Simulation summary

AgCu2Sn (P3m1, #156) | PBE+D3(BJ)+SOC | density of states within about 0.4 eV of the Fermi level 0.319 states/eV per atom